First-principles data

reaction Ta(N(CH3)2)5(g) + SiH2Cl2(g) → Ta(N(CH3)2)4(SiHCl2)(g) + HN(CH3)2(g) | PBE0-D3(BJ)//ωB97X-D3(BJ) (remark: not checked against measurements) | enthalpy of reaction at 298 K: 29.3 kJ/mol
metathesis reaction PtCl2(CO)2 + SiF4 → PtClF(CO)2 + SiClF3 in the gas phase | transition-state theory with Eckart tunneling on CCSD(T)//ωB97X-D3(BJ) (remark: not checked against measurements; its basis overbinds saddles with such heavy atoms, so the barrier is probably too low) | log10 rate constant (cm3 molecule-1 s-1, 100 °C, high-P limit): -35.6 | log10 rate constant (cm3 molecule-1 s-1, 200 °C, high-P limit): -31.2 | log10 rate constant (cm3 molecule-1 s-1, 300 °C, high-P limit): -28.3 | log10 rate constant (cm3 molecule-1 s-1, 400 °C, high-P limit): -26.3
O2 adsorbed on Ru(10-15) precovered with 2.4 Me-amd per nm², 1.69 nm² cell, Me-amd: N,N'-dimethylacetamidinate | r2SCAN+rVV10//rev-vdW-DF2 (remark: the same calculation in rev-vdW-DF2 missed its lab check on clean surfaces; an adsorbed state may be short-lived; it may split as it lands) | E_ads (negative if bound): -2.51 eV
α-quartz SiO2 in P3221, S-C pair (S_O–C_O), charge +1, spin 1/2, about C1 symmetry, nucleus: S with 1 C at 1.76 Å and 2 Si at 2.18 to 2.27 Å, part of the defect, 1.76 Å from the atom with the most spin | HSE06 (remark: the sign means little, as η is near 1) | ³³S nuclear quadrupole coupling constant: 23.9 MHz | asymmetry parameter η: 0.95
clean Mo(110) surface, band of the C-C stretch of CH bonded to two C and Mo (mixed with the bend of CH bonded to two C and two Mo; the 3rd highest in wavenumber of 3 such; one mode per cell) at the reacting site after the step C5H5* → C5H4* + H* (earlier: Cp is adsorbed alone), slab model with a cell area of 1.1 nm² | PBEsol (remark: not checked against measurements; the product may have lower forms) | IR intensity per cell with the field normal to the surface: 4.5 km/mol
fluorinated monoclinic HfO2(-111), with 18.3 F per nm², C atom (bonded to 3 H and Al; one of 2 alike) of intact adsorbed AlMe2Cl, coverage 0.76 per nm² | r2SCAN+rVV10 (remark: the surface is metastable, as it has a lower form; a bond of the surface opens) | C-H bond distance: 1.09 Å | C-Al bond distance: 1.93 Å | height h above the top non-H atom of the adsorbate-free slab: 2.1 Å
gas-phase ligand exchange Ti(N(CH3)2)2Cl2 + AlH3 → TiH(N(CH3)2)2Cl + AlH2Cl | collision-limit rate theory on r2SCAN-D4//ωB97X-D3(BJ) (remark: not checked against measurements; no saddle was found, and the real rate may be far lower; one step's saddle wasn't found in DFT; the pair may be trapped as a complex) | log10 of the upper-bound bimolecular rate constant in cm³/(molecule·s) at 100 °C (high-pressure limit): -13.5 | log10 of the upper-bound bimolecular rate constant in cm³/(molecule·s) at 200 °C (high-pressure limit): -12.4 | log10 of the upper-bound bimolecular rate constant in cm³/(molecule·s) at 300 °C (high-pressure limit): -11.7 | log10 of the upper-bound bimolecular rate constant in cm³/(molecule·s) at 400 °C (high-pressure limit): -11.1
amorphous InGaZnO4 with 6.9 OH/nm², band of the O-H stretch of OH bonded to Ga and Mo (one mode per cell) at the reacting site before the step O-MoO2Cl* + H2O → O-MoO2(OH)* + HCl (earlier: MoO2Cl2 binds at O-H and loses Cl as HCl), slab model with a cell area of 1.2 nm² | PBEsol (remark: not checked against measurements; one small patch, and a learned potential made the glass; rough, from few k-points) | sum of the two in-plane components of the infrared intensity per cell: 16 km/mol
amorphous oxide of In and Ga in the atomic ratio 3:1, O atom (bonded to 4 In; 3.46 Å from the defect) at an O vacancy (charge +2; the missing O was bonded to 2 In and 2 Ga; nearest metals Ga at 2.0 Å, Ga at 2.1 Å, In at 2.6 Å, In at 2.7 Å and In at 3.6 Å) | r2SCAN (remark: such values missed their lab check; a learned potential made the glass) | ¹⁷O quadrupolar coupling constant C_Q: -1.61 MHz | electric field gradient asymmetry parameter: 0.45
process HF + SiF3(NHSiF3) → SiF4 + SiF3(NH2) in the aqueous phase, 1 molar in pure water, molecules treated as undissociated, explicit solvent omitted | LC-ωPBE-D3(BJ)/SMD//B3LYP-D4 (remark: checked against only a few measurements; the continuum hydrates HF too weakly) | reaction free energy at 25 °C: -59.6 kJ/mol
MoF6(ads) → MoF5(ads) + F(ads) on Mo3Si(110) (Si termination, H precoverage 14.8 nm⁻²), periodic surface cell of 1.35 square nanometres | optB88-vdW//rev-vdW-DF2 (remark: the same calculation in rev-vdW-DF2 missed its lab check on clean surfaces' barriers) | forward barrier Ea,fwd, referenced to the adsorbed reactant: 0.36 eV
free-standing (101) slab of monoclinic (P21/c) ZrO2 with 8 cation layers, 3 H2O adsorbed on each surface per 42 Å² cell | one-shot HSE06 on r2SCAN+rVV10 orbitals and geometries (remark: not checked against measurements; sensitive to the arrangement of H; the k-mesh can miss a band edge) | average ionization potential of the two surfaces: 6.96 eV | electron affinity referenced to the mean vacuum level of the two surfaces: 1.25 eV | calculated energy band gap (counting any surface states): 5.71 eV
α-quartz GeO2 in P3121, H-vacancy pair (H_i–V_Ge), charge 0, spin 1/2, about C1 symmetry, nucleus: Ge with 4 O at 1.73 to 1.78 Å, 1.78 Å from the atom with the most spin | r2SCAN on HSE06 geometries | CQ(⁷³Ge): -8.92 MHz | local spin population from Voronoi analysis: -0.009 electrons
C54 TiSi2 with Zr substituted on Ti sites at the (113) twin boundary, Γ = 1/0.72 atoms/nm², orthorhombic axes labelled so that a < b < c | PBEsol (remark: not checked against measurements) | segregation energy at the most stable site, relative to a substitutional site in bulk TiSi2 (negative = favorable segregation): -0.38 eV
reactant adduct of the vapor-phase abstraction step InCl3 + GeH3 → InCl2 + GeH3Cl, S = 1/2 | r2SCAN-D4//ωB97X-D3(BJ) (remark: not checked against measurements) | 298 K enthalpy referenced to the isolated reactants: -52.2 kJ/mol
a-In–Ga–Zn–O with cation ratio In:Ga:Zn = 3:2:1, O atom (bonded to 2 In and 2 Ga; 3.33 Å from the defect) at an O vacancy (charge +2; the missing O was bonded to 1 In, 2 Ga and 1 Zn; nearest metals In at 2.3 Å, Zn at 2.4 Å, Ga at 2.6 Å, Ga at 2.7 Å and Ga at 3.1 Å) | r2SCAN (remark: not checked against measurements; a learned potential made the glass; without the cell's charged background, about 0.2 eV higher per unit of positive charge; with the core hole its sign may differ) | O 1s binding energy shift without final-state effects, relative to the O average in the defect-free film: 0.38 eV | O 1s BE shift (initial state only, same atom, defective minus pristine): -0.08 eV
the aqueous equilibrium [Ge(OH)4] + C9H7NO ⇌ [Ge(C9H6NO)(OH)3] + H2O, ligand, in any protonation state: 8-hydroxyquinolinate | LC-ωPBE-D3(BJ)/SMD//B3LYP-D4 with no outer waters (remark: not checked against measurements, and ωB97M-V/SMD's mean absolute error on binding constants is 9.3 log units) | log_10 K (25 °C): 1.7
second transition state (TS2) in the mechanism by which H2SO4 cleaves the Mo–O bond of MoO2(OH)-OMoO2OH (a cluster representing MoO3) in water, 3 further explicit waters, etchant at 1 mol/L, its parts already together, a path on which the metal first binds the new group; at this point: H transfer | B3LYP-D4/C-PCM | Mo-O bond distance (bond to the leaving group): 2.261 Å | imaginary frequency magnitude: 950 cm^-1
amorphous oxide of In and Ga in the atomic ratio 1:2, In atom (bonded to 5 O; to 6 O without the defect; 3.08 Å from the defect) at an O vacancy holding one H (charge +1; as H on metal; the missing O was bonded to 3 Ga; nearest metals Ga at 1.9 Å, Ga at 1.9 Å, Ga at 2.6 Å, In at 3.2 Å and Ga at 3.3 Å) | HSE06 on r2SCAN geometries (remark: such values missed their lab check, which had only other elements; a learned potential made the glass) | ¹¹⁵In quadrupole coupling C_Q (eQV_zz/h): -410 MHz
copper interfacial diffusion at the coincidence-lattice interface of Rh(111) against O-terminated SiO2 α-quartz (0001), surface cell ratio 13:4, misorientation 13.9°, ε1 = -1.5% and ε2 = -1.5% in SiO2 | PBEsol (remark: the same calculation in r2SCAN missed its lab check; an idealized interface) | Em(Cu_Rh–V_Rh) along [-101]: 2.44 eV | Em(Cu_Rh–V_Rh) along [1-21]: 2.44 eV | migration energy of the Cu interstitial or interstitialcy along [-101]: 1.24 eV | migration energy of the Cu interstitial or interstitialcy along [1-21]: 1.24 eV
Cu/Ti(0001) (single adatom, B step, triangular microfacet) | transition-state theory on PBEsol (remark: the same calculation in r2SCAN+rVV10 missed its lab check on barriers; only a scale, as the barrier is under 3 kT) | rate constant k(25 °C) per path for terrace hops: 1.2e+12 s⁻¹ | rate constant k(100 °C) per path for terrace hops: 1.3e+12 s⁻¹ | rate constant k(250 °C) per path for terrace hops: 1.4e+12 s⁻¹ | rate constant k(400 °C) per path for terrace hops: 1.5e+12 s⁻¹
CuAu-ordered GaAlAs2 in P-4m2, Rh on Al's site, an ordered alloy, in the growth that favours it most, with chemical potentials relative to the elements of -1.3 eV for Rh and -1.03 eV for Al | r2SCAN with HSE06 band edges (remark: the defect may not keep this charge in a larger cell; not checked against measurements) | defect formation energy at the valence band maximum (q = -3): 7.83 eV
a-In–Ga–Zn–O with cation ratio In:Ga:Zn = 1:4:1, Ga atom (bonded to 4 O; 3.62 Å from the defect) at an O vacancy (charge +2; the missing O was bonded to 2 Ga and 1 Zn; nearest metals Ga at 2.3 Å, Zn at 2.4 Å, Ga at 2.6 Å, Ga at 3.5 Å and Ga at 3.6 Å) | HSE06 on r2SCAN geometries (remark: such values missed their lab check; a learned potential made the glass) | C_Q(⁷¹Ga): 7.4 MHz
Ge(111) covered by 1 ML F (one per top Ge atom), etch step (*Ge)2GeF2 + HCl(g) → (*Ge)GeClF2 + *GeH (HCl breaking the Ge-Ge back bond; once the site has reacted with 1 F2), in-plane supercell area: 1.25 nm2 | r2SCAN+rVV10 (remark: not checked against measurements; an adsorbed atom starts beneath the surface; other bonds change too) | energy of reaction, separated reactants to product: -0.06 eV